We ran DD-RSH-CAM on Fe on Si's site in α-Si3N4 (P31c) (on the 6c site with 4 N neighbours at a mean 1.74 Å) and found that its dNN(Fe–N) at q = +2 is 1.87 Å, its displacement of Fe from the lattice site in charge state +2 is 0.08 Å, its dNN(Fe–N) at q = +1 is 1.88 Å, its displacement of Fe from the lattice site in charge state +1 is 0.08 Å, its dNN(Fe–N) at q = 0 is 1.87 Å and its displacement of Fe from the lattice site in charge state 0 is 0.10 Å.